Calculated properties

Y-Au-Zn-Ga compound Y2Au3Zn4Ga (space group #115) by r2SCAN meta-GGA -> Y-4d N(E_F) per eV per Y atom 0.89, Au-5d N(E_F) per eV per Au atom 0.083, Zn-3d N(E_F) per eV per Zn atom 0.010, Ga-4s N(E_F) per eV per Ga atom 0.042, Ga-4p N(E_F) per eV per Ga atom 0.50
Sr-In-Ga compound SrIn4Ga (space group #63) by r2SCAN meta-GGA -> Sr-4d N(E_F) per eV per Sr atom 0.36, In-5s N(E_F) per eV per In atom 0.11, In-5p N(E_F) per eV per In atom 0.32, Ga-4s N(E_F) per eV per Ga atom 0.092, Ga-4p N(E_F) per eV per Ga atom 0.23
Zr-Pt-In compound Zr3Pt2In3 (space group #189) by r2SCAN meta-GGA -> Zr-4d N(E_F) per eV per Zr atom 0.81, Pt-5d N(E_F) per eV per Pt atom 0.28, In-5s N(E_F) per eV per In atom 0.040, In-5p N(E_F) per eV per In atom 0.17
yttrium scandium magnesium oxide YSc2MgO (space group #123) by r2SCAN meta-GGA -> Y-4d N(E_F) per eV per Y atom 0.73, Sc-3d N(E_F) per eV per Sc atom 0.93, O-2p N(E_F) per eV per O atom 0.027
La-Sc-Ti-Ir compound LaScTiIr2 (space group #119) by r2SCAN meta-GGA -> La-5d N(E_F) per eV per La atom 1.16, La-4f N(E_F) per eV per La atom 0.086, Sc-3d N(E_F) per eV per Sc atom 0.57, Ti-3d N(E_F) per eV per Ti atom 1.27, Ir-5d N(E_F) per eV per Ir atom 0.19
nickel palladium arsenide NiPd2As4 (space group #12) by r2SCAN meta-GGA -> Ni-3d N(E_F) per eV per Ni atom 0.41, Pd-4d N(E_F) per eV per Pd atom 0.24, As-4s N(E_F) per eV per As atom 0.064, As-4p N(E_F) per eV per As atom 0.35
La-Ru-Zn compound LaRuZn (space group #189) by r2SCAN meta-GGA -> La-5d N(E_F) per eV per La atom 0.64, La-4f N(E_F) per eV per La atom 0.065, Ru-4d N(E_F) per eV per Ru atom 0.64, Zn-3d N(E_F) per eV per Zn atom 0.015
Sr-Sc-Al compound SrSc5Al3 (space group #193) by r2SCAN meta-GGA -> Sc-3d N(E_F) per eV per Sc atom 1.14, Sr-4d N(E_F) per eV per Sr atom 0.59, Al-3p N(E_F) per eV per Al atom 0.21
PdTa2Se4S2 (space group #12) by r2SCAN+rVV10 -> Pd-4d N(E_F) per eV per Pd atom 0.061, Ta-5d N(E_F) per eV per Ta atom 0.44, Se-4p N(E_F) per eV per Se atom 0.061, S-3p N(E_F) per eV per S atom 0.045
calcium iridium zinc germanide Ca2Ir2ZnGe3 (space group #8) by r2SCAN meta-GGA -> Ca-3d N(E_F) per eV per Ca atom 0.31, Ir-5d N(E_F) per eV per Ir atom 0.47, Zn-3d N(E_F) per eV per Zn atom 0.013, Ge-4s N(E_F) per eV per Ge atom 0.041, Ge-4p N(E_F) per eV per Ge atom 0.37
Ag-Zn-Ga compound Ag2Zn5Ga5 (space group #12) by r2SCAN meta-GGA -> Ag-4d N(E_F) per eV per Ag atom 0.059, Zn-3d N(E_F) per eV per Zn atom 0.012, Ga-4s N(E_F) per eV per Ga atom 0.14, Ga-4p N(E_F) per eV per Ga atom 0.35
Ca-Ir-Pd compound Ca8Ir2Pd (space group #8) by r2SCAN meta-GGA -> Ca-3d N(E_F) per eV per Ca atom 0.45, Ir-5d N(E_F) per eV per Ir atom 0.24, Pd-4d N(E_F) per eV per Pd atom 0.10
hafnium gold gallium nitride Hf4AuGaN2 (space group #187) by r2SCAN meta-GGA -> Hf-5d N(E_F) per eV per Hf atom 0.47, Au-5d N(E_F) per eV per Au atom 0.11, Ga-4s N(E_F) per eV per Ga atom 0.012, Ga-4p N(E_F) per eV per Ga atom 0.13, N-2p N(E_F) per eV per N atom 0.060
Cu-Au-Al compound Cu14AuAl (space group #38) by r2SCAN meta-GGA -> Cu-3d N(E_F) per eV per Cu atom 0.096, Au-5d N(E_F) per eV per Au atom 0.091, Al-3p N(E_F) per eV per Al atom 0.49
yttrium scandium selenide YSc2Se4 (space group #10) by r2SCAN meta-GGA -> Y-4d N(E_F) per eV per Y atom 0.48, Sc-3d N(E_F) per eV per Sc atom 0.66, Se-4p N(E_F) per eV per Se atom 0.043
La3Ni6Zn5 (space group Immm) by r2SCAN meta-GGA -> La-5d N(E_F) per eV per La atom 0.80, La-4f N(E_F) per eV per La atom 0.095, Ni-3d N(E_F) per eV per Ni atom 0.53, Zn-3d N(E_F) per eV per Zn atom 0.011
SbP4O12 (space group #15) by r2SCAN meta-GGA -> Sb-5s N(E_F) per eV per Sb atom 1.05, Sb-5p N(E_F) per eV per Sb atom 0.012, P-3p N(E_F) per eV per P atom 0.022, O-2p N(E_F) per eV per O atom 0.088
GdSiI (space group P-3m1) by r2SCAN+rVV10 -> Gd-5d N(E_F) per eV per Gd atom 0.37, Gd-4f N(E_F) per eV per Gd atom 0.052, Si-3p N(E_F) per eV per Si atom 0.20, I-5p N(E_F) per eV per I atom 0.057
Ba-Mg-Ga-Al compound Ba2MgGa3Al4 (space group #115) by r2SCAN meta-GGA -> Ba-5d N(E_F) per eV per Ba atom 0.27, Ga-4s N(E_F) per eV per Ga atom 0.025, Ga-4p N(E_F) per eV per Ga atom 0.17, Al-3p N(E_F) per eV per Al atom 0.22
Sc2PtSb (space group Amm2) by r2SCAN meta-GGA -> Sc-3d N(E_F) per eV per Sc atom 0.52, Pt-5d N(E_F) per eV per Pt atom 0.11, Sb-5s N(E_F) per eV per Sb atom 0.004, Sb-5p N(E_F) per eV per Sb atom 0.054
Sr-Au-Ga compound Sr3Au2Ga9 (space group #71) by r2SCAN meta-GGA -> Sr-4d N(E_F) per eV per Sr atom 0.34, Au-5d N(E_F) per eV per Au atom 0.088, Ga-4s N(E_F) per eV per Ga atom 0.069, Ga-4p N(E_F) per eV per Ga atom 0.23
lanthanum gold gallium germanide La2Au4Ga3Ge (space group #115) by r2SCAN meta-GGA -> Ge-4p N(E_F) per eV per Ge atom 0.29
barium silver aluminum germanide Ba2AgAl4Ge3 (space group #115) by r2SCAN meta-GGA -> Ba-5d N(E_F) per eV per Ba atom 0.33, Ag-4d N(E_F) per eV per Ag atom 0.038, Al-3p N(E_F) per eV per Al atom 0.25, Ge-4s N(E_F) per eV per Ge atom 0.057, Ge-4p N(E_F) per eV per Ge atom 0.12
Ba-Mg compound BaMg2 (space group #227) by r2SCAN meta-GGA -> Ba-5d N(E_F) per eV per Ba atom 2.05